Calculated properties

Ca<sub>3</sub>MgZn<sub>2</sub>N<sub>2</sub>Bi<sub>2</sub> in Pm | r²SCAN | avg. NN distance at the Bi site (2 neighbors) 2.635 angstrom
GeBiS in C2/m | r²SCAN+rVV10 | avg. NN distance at the Bi site (2 neighbors) 2.784 angstrom
Nb<sub>2</sub>NiBi in P2<sub>1</sub>/m | r²SCAN | avg. NN distance at the Bi site (2 neighbors) 2.572 angstrom